Ta₂W₃Re₂Ni₂ in I4/mmm, tetragonal / r²SCAN / energy relative to the most stable decomposition products 58 meV/atom
KMnCl4 in P-1 / r2SCAN+U+rVV10 / calculated direct band gap 1.11 eV